Simulation summary

Within vdW-DF2, adsorbed BCl3 on bare Pt(111) (0.94 intact molecules per nm²) is found to have a min. d(B–Pt), adsorbate B to surface Pt of 2.15 Å.